First-principles data

G0W0 from r2SCAN + r2SCAN+rVV10 relaxation energies gives Co on Hf's site in 1T-HfS2 (space group P-3m1) (remark: less sure for a partly filled d or f shell; a doubtful quasiparticle; not converged with the cell's size; not checked against measurements) an acceptor ionization energy (0/1-) of 0.37 eV.
DD-RSH-CAM gives a Fe-on-Y substitution in rhombohedral yttrium oxyfluoride (remark: less sure for a partly filled d or f shell; the host's gap may be too wide; this method missed its lab check) an acceptor ionization energy (0/1-) of 5.10 eV, a (0/1-) acceptor level below the conduction band of 3.43 eV, a (1-/2-) double acceptor level above the valence band of 7.63 eV and a (1-/2-) double acceptor level below the conduction band of 0.90 eV.
HISS predicts that a Pt-on-Ti substitution in tetragonal STO (total spin moment of 0 μB in the 0 charge state and 1 μB in the -1 charge state) (remark: depends on the cell's size; may include a distortion of the host itself; this method missed its lab check) has an acceptor ionization energy (0/1-) of 3.75 eV and a (0/1-) acceptor level below the conduction band of 0.31 eV.
dielectric-dependent range-separated hybrid r2SCAN gives interstitial Pd inside the layer in free-standing monolayer 2H-MoSe2 (remark: the same atoms are lower as another defect; such values missed their lab check) a (1+/0) donor level above the valence band of 0.92 eV, a donor ionization energy (1+/0) of 1.51 eV, a (+1/0) charge transition level relative to the vacuum level of -5.06 eV, an acceptor ionization energy (0/1-) of 1.88 eV, a (0/1-) acceptor level below the conduction band of 0.56 eV and a (0/-1) charge transition level relative to the vacuum level of -4.11 eV.
r2SCAN+rVV10 with HSE06 band edges gives a B-on-Sb substitution in stibnite antimony sulfide (4c Wyckoff site, 6 S neighbors, mean distance 2.84 Å) (remark: a lower state may be missing) a (0/2-) transition level above the valence band of 1.45 eV and a (0/2-) transition level below the conduction band of 0.38 eV.
r²SCAN gives a defect pair of a Ta-on-Hf substitution and an Y-on-Hf substitution in ferroelectric orthorhombic hafnia (lowest-energy structure taken separately for each charge) (remark: not checked against measurements) an acceptor ionization energy (0/1-) of 4.09 eV, a pressure dependence of the (0/-1) level above E_V, d(E_T − E_V)/dP of 14 meV/GPa and a pressure coefficient of the (0/-1) transition level relative to the conduction band, as depth below the CBM of -3 meV/GPa.
HSE gives a defect pair of a Zr-on-Ga substitution and a vacant Ga site in monoclinic gallium(III) oxide (Ga sites: CN = 4 to O, d_avg = 1.84 Å, and CN = 4 to O, d_avg = 1.84 Å, M = 1 μB (q = -1), 0 μB (q = -2), metastable at q = -1) (remark: it has rearranged away from the named sites; one charge is never the lowest (negative U)) a (1-/2-) double acceptor level above the valence band of 1.48 eV and a (1-/2-) double acceptor level below the conduction band of 2.72 eV.
dielectric-dependent range-separated hybrid r2SCAN predicts that Zr on Pt's site in free-standing monolayer 1T-PtSe2 (remark: a charge is only barely stable; such values missed their lab check) has an acceptor ionization energy (0/1-) of 2.34 eV, a (0/1-) acceptor level below the conduction band of 0.13 eV and a (0/-1) charge transition level relative to the vacuum level of -4.10 eV.
r2SCAN+rVV10 with HSE06 band edges gives a Ru-on-Al substitution in cubic ordered AlSb₀.₇₅As₀.₂₅ (space group P4̄3m) (atomically ordered alloy) (remark: spin-orbit coupling matters here, and is left out; less sure for a partly filled d or f shell) a (1+/0) donor level above the valence band of 0.58 eV, a donor ionization energy (1+/0) of 0.84 eV, an acceptor ionization energy (0/1-) of 1.21 eV and a (0/1-) acceptor level below the conduction band of 0.21 eV.
r2SCAN+rVV10 with HSE06 band edges gives a W interstitial defect in clausthalite (lead selenide) (remark: a lower state may be missing; spin-orbit coupling matters here, and is left out; less sure for a partly filled d or f shell; this method missed its lab check) a (4+/3+) transition level above the valence band of 0.55 eV and a (4+/3+) transition level below the conduction band of 0.17 eV.
DD-PBE0 on r2SCAN geometries predicts that an added Au atom in a-SiCN:H (H content 39 at.%) (averaged over the lowest-energy site in each cell) (remark: not checked against measurements; the glass is a bond-switching model; charge or spin leaves the guest in some cells; this method may prefer other sites; a charge between them is left out, as it didn't stay on the guest) has a (3+/1+) transition level above the valence band of 0.56 eV.
r²SCAN gives a vanadium-on-Ge substitution in rutile germania (space group P4₂/mnm) (total spin moment of 0 μB in the +1 charge state and 1 μB in the 0 charge state) (remark: this method missed its lab check) a (1+/0) donor level above the valence band of 0.39 eV and a donor ionization energy (1+/0) of 2.11 eV.